Q: What does DFT-PBEsol give for Al5InAs6 (space group No. 162)?
A: The bulk elastic modulus is 85 GPa.

Q: What does HISS give for CaPdRuGe2 (space group I-4m2)?
A: The lowest Γ-point phonon frequency excluding acoustic modes (imaginary reported as negative) is 151.8 cm-1.

Q: What does mBEEF give for K3H2F (space group No. 164)?
A: The calculated VBM–CBM gap is 4.21 eV.

Q: What does DFT-HSE06 give for Ca3Al2Se6 (space group No. 146)?
A: The calculated minimum direct band gap is 2.507 eV.